DFT results

1. Pd4CsP2 (Cmmm): DFT (PBE) minimum directional plasma frequency 1.03 eV, maximum plasma frequency over all directions 4.07 eV, root-mean-square band velocity at EF 3.67 10⁵ m/s, ρ0λ 21.2 10⁻¹⁶ Ω m², resistivity–mean free path product along the most favorable axis 12.2 10⁻¹⁶ Ω m², worst-axis ρλ product 174.9 10⁻¹⁶ Ω m²
2. InPt3H (Pm-3m): r2SCAN meta-GGA minimum directional plasma frequency 1.68 eV, maximum plasma frequency over all directions 1.68 eV, root-mean-square band velocity at EF 2.82 10⁵ m/s, ρ0λ 57.2 10⁻¹⁶ Ω m², resistivity–mean free path product along the most favorable axis 57.2 10⁻¹⁶ Ω m², worst-axis ρλ product 57.2 10⁻¹⁶ Ω m²
3. IrY4I5 (C2/m): DFT (PBEsol) minimum directional plasma frequency 0.79 eV, maximum plasma frequency over all directions 1.48 eV, root-mean-square band velocity at EF 1.97 10⁵ m/s, ρ0λ 88.6 10⁻¹⁶ Ω m², resistivity–mean free path product along the most favorable axis 52.3 10⁻¹⁶ Ω m², worst-axis ρλ product 149.5 10⁻¹⁶ Ω m²
4. D022 Al3Ta (I4/mmm): r2SCAN meta-GGA minimum directional plasma frequency 1.78 eV, maximum plasma frequency over all directions 1.78 eV, root-mean-square band velocity at EF 3.27 10⁵ m/s, ρ0λ 60.5 10⁻¹⁶ Ω m², resistivity–mean free path product along the most favorable axis 54.8 10⁻¹⁶ Ω m², worst-axis ρλ product 63.8 10⁻¹⁶ Ω m²
5. Tl5CaO2 (R-3m): r2SCAN meta-GGA minimum directional plasma frequency 0.19 eV, maximum plasma frequency over all directions 5.95 eV, root-mean-square band velocity at EF 9.18 10⁵ m/s, ρ0λ 20.4 10⁻¹⁶ Ω m², resistivity–mean free path product along the most favorable axis 13.6 10⁻¹⁶ Ω m², transport spin polarization (negative if minority spins dominate) 0.0 %
6. CoNbP (Pnma): DFT (PBEsol) minimum directional plasma frequency 2.43 eV, maximum plasma frequency over all directions 2.69 eV, root-mean-square band velocity at EF 2.06 10⁵ m/s, ρ0λ 16.7 10⁻¹⁶ Ω m², resistivity–mean free path product along the most favorable axis 15.1 10⁻¹⁶ Ω m², worst-axis ρλ product 19.2 10⁻¹⁶ Ω m²
7. Pb3Ag3YCa2 (P-6m2): DFT (PBEsol) minimum directional plasma frequency 3.17 eV, maximum plasma frequency over all directions 4.06 eV, root-mean-square band velocity at EF 5.60 10⁵ m/s, ρ0λ 24.8 10⁻¹⁶ Ω m², resistivity–mean free path product along the most favorable axis 18.2 10⁻¹⁶ Ω m², worst-axis ρλ product 30.4 10⁻¹⁶ Ω m²
8. LaCuSb2 (P4/nmm): r²SCAN+rVV10 minimum directional plasma frequency 1.52 eV, maximum plasma frequency over all directions 5.84 eV, root-mean-square band velocity at EF 7.91 10⁵ m/s, ρ0λ 21.0 10⁻¹⁶ Ω m², resistivity–mean free path product along the most favorable axis 15.2 10⁻¹⁶ Ω m², worst-axis ρλ product 90.4 10⁻¹⁶ Ω m²
9. In2Sr (Imma): r2SCAN meta-GGA minimum directional plasma frequency 2.34 eV, maximum plasma frequency over all directions 3.54 eV, root-mean-square band velocity at EF 6.00 10⁵ m/s, ρ0λ 36.2 10⁻¹⁶ Ω m², resistivity–mean free path product along the most favorable axis 27.2 10⁻¹⁶ Ω m², worst-axis ρλ product 52.6 10⁻¹⁶ Ω m²
10. CuTh2 (I4/mcm): r2SCAN meta-GGA minimum directional plasma frequency 3.79 eV, maximum plasma frequency over all directions 4.96 eV, root-mean-square band velocity at EF 3.95 10⁵ m/s, ρ0λ 12.0 10⁻¹⁶ Ω m², resistivity–mean free path product along the most favorable axis 9.4 10⁻¹⁶ Ω m², worst-axis ρλ product 13.8 10⁻¹⁶ Ω m²
11. Hf5H3 (R-3m): DFT (PBEsol) minimum directional plasma frequency 1.20 eV, maximum plasma frequency over all directions 3.94 eV, root-mean-square band velocity at EF 3.53 10⁵ m/s, ρ0λ 18.5 10⁻¹⁶ Ω m², resistivity–mean free path product along the most favorable axis 13.1 10⁻¹⁶ Ω m², worst-axis ρλ product 108.1 10⁻¹⁶ Ω m²
12. Tl2HgPd3 (P6/mmm): r2SCAN meta-GGA minimum directional plasma frequency 4.08 eV, maximum plasma frequency over all directions 7.64 eV, root-mean-square band velocity at EF 8.04 10⁵ m/s, ρ0λ 15.1 10⁻¹⁶ Ω m², resistivity–mean free path product along the most favorable axis 8.9 10⁻¹⁶ Ω m², worst-axis ρλ product 23.4 10⁻¹⁶ Ω m²
13. Th7In9 (Amm2): DFT (PBE) minimum directional plasma frequency 2.11 eV, maximum plasma frequency over all directions 2.36 eV, root-mean-square band velocity at EF 2.63 10⁵ m/s, ρ0λ 29.7 10⁻¹⁶ Ω m², resistivity–mean free path product along the most favorable axis 26.2 10⁻¹⁶ Ω m², worst-axis ρλ product 33.5 10⁻¹⁶ Ω m²
14. NbZrCAs (P-3m1): r2SCAN meta-GGA minimum directional plasma frequency 3.04 eV, maximum plasma frequency over all directions 3.17 eV, root-mean-square band velocity at EF 5.83 10⁵ m/s, ρ0λ 30.4 10⁻¹⁶ Ω m², resistivity–mean free path product along the most favorable axis 28.9 10⁻¹⁶ Ω m², worst-axis ρλ product 33.9 10⁻¹⁶ Ω m²
15. AlY2Si2 (Immm): DFT (PBE) minimum directional plasma frequency 3.02 eV, maximum plasma frequency over all directions 5.01 eV, root-mean-square band velocity at EF 4.79 10⁵ m/s, ρ0λ 16.7 10⁻¹⁶ Ω m², resistivity–mean free path product along the most favorable axis 11.1 10⁻¹⁶ Ω m², worst-axis ρλ product 25.6 10⁻¹⁶ Ω m²
16. D022 VAl3 (I4/mmm): DFT (PBE) minimum directional plasma frequency 1.14 eV, maximum plasma frequency over all directions 1.39 eV, root-mean-square band velocity at EF 1.86 10⁵ m/s, ρ0λ 73.7 10⁻¹⁶ Ω m², resistivity–mean free path product along the most favorable axis 56.9 10⁻¹⁶ Ω m², worst-axis ρλ product 86.4 10⁻¹⁶ Ω m²
17. GaPa2 (I4/mcm): DFT (PBE) minimum directional plasma frequency 3.10 eV, maximum plasma frequency over all directions 4.29 eV, root-mean-square band velocity at EF 2.17 10⁵ m/s, ρ0λ 9.6 10⁻¹⁶ Ω m², resistivity–mean free path product along the most favorable axis 7.1 10⁻¹⁶ Ω m², worst-axis ρλ product 11.6 10⁻¹⁶ Ω m²
18. CaC2 (Immm): DFT (PBE) minimum directional plasma frequency 2.26 eV, maximum plasma frequency over all directions 5.22 eV, root-mean-square band velocity at EF 4.89 10⁵ m/s, ρ0λ 18.2 10⁻¹⁶ Ω m², resistivity–mean free path product along the most favorable axis 11.3 10⁻¹⁶ Ω m², worst-axis ρλ product 45.5 10⁻¹⁶ Ω m²
19. Ga2Mg (P63/mmc): r2SCAN meta-GGA minimum directional plasma frequency 4.29 eV, maximum plasma frequency over all directions 5.33 eV, root-mean-square band velocity at EF 8.71 10⁵ m/s, ρ0λ 17.7 10⁻¹⁶ Ω m², resistivity–mean free path product along the most favorable axis 15.7 10⁻¹⁶ Ω m², worst-axis ρλ product 23.9 10⁻¹⁶ Ω m²
20. Pt5PbGe (P4/mmm): r2SCAN meta-GGA minimum directional plasma frequency 2.40 eV, maximum plasma frequency over all directions 2.58 eV, root-mean-square band velocity at EF 5.74 10⁵ m/s, ρ0λ 48.6 10⁻¹⁶ Ω m², resistivity–mean free path product along the most favorable axis 48.3 10⁻¹⁶ Ω m², worst-axis ρλ product 49.2 10⁻¹⁶ Ω m²
21. Rh4Cd3Sn (Im-3m): r2SCAN meta-GGA minimum directional plasma frequency 4.60 eV, maximum plasma frequency over all directions 4.60 eV, root-mean-square band velocity at EF 5.78 10⁵ m/s, ρ0λ 14.8 10⁻¹⁶ Ω m², resistivity–mean free path product along the most favorable axis 14.8 10⁻¹⁶ Ω m², worst-axis ρλ product 14.8 10⁻¹⁶ Ω m²
22. Rh2Ru4Ta3B6 (P1): r2SCAN meta-GGA minimum directional plasma frequency 1.38 eV, maximum plasma frequency over all directions 1.72 eV, ρ0λ 32.3 10⁻¹⁶ Ω m², resistivity–mean free path product along the most favorable axis 26.1 10⁻¹⁶ Ω m², worst-axis ρλ product 40.9 10⁻¹⁶ Ω m², root-mean-square band velocity at EF 1.56 10⁵ m/s
23. LaLiI2 (P-3m1): r²SCAN+rVV10 minimum directional plasma frequency 0.72 eV, maximum plasma frequency over all directions 3.01 eV, root-mean-square band velocity at EF 4.91 10⁵ m/s, ρ0λ 40.9 10⁻¹⁶ Ω m², resistivity–mean free path product along the most favorable axis 28.1 10⁻¹⁶ Ω m², worst-axis ρλ product 461.8 10⁻¹⁶ Ω m²
24. AlIr2Lu2 (Immm): DFT (PBEsol) minimum directional plasma frequency 2.84 eV, maximum plasma frequency over all directions 5.18 eV, root-mean-square band velocity at EF 5.00 10⁵ m/s, ρ0λ 18.2 10⁻¹⁶ Ω m², resistivity–mean free path product along the most favorable axis 11.0 10⁻¹⁶ Ω m², worst-axis ρλ product 28.1 10⁻¹⁶ Ω m²